Computed values

At the r²SCAN level, WCa$_2$N$_2$ (space group No. 12) shows an electronic DOS in a window of about ±0.2 eV centered on the Fermi energy of 0.369 states/eV per atom. According to PBE, NiAs-type SnPt has an electronic DOS in a window of about ±0.2 eV centered on the Fermi energy of 0.391 states/eV per atom and a mean magnitude of the group velocity on the Fermi surface of 9.448 10⁵ m/s. At the PBE level, Ru2Ni2CuAl5 (space group P2/m) (-2.4% uniaxial strain along [001]) shows an electronic DOS in a window of about ±0.2 eV centered on the Fermi energy of 0.362 states/eV per atom. At the LDA (VWN) level, AlB2-type HfB2 (space group P6/mmm) (-0.8% uniaxial strain along [0001]) shows an electronic DOS in a window of about ±0.2 eV centered on the Fermi energy of 0.102 states/eV per atom.